[r2SCAN+rVV10] NiCo3Te8 [C2/m]: calculated band gap = 0.0 eV